Computed values

the intermediate in the aqueous cleavage of the Si-O bond of Si(OH)3-OGa(OH)2(H2O) (a cluster model of a silicate of Ga) by OH⁻, 3 further explicit waters, etchant at 1 mol/L, associative path; at this point: adduct by B3LYP-D4/C-PCM -> Si-O distance (bond to the leaving group) 1.845 Å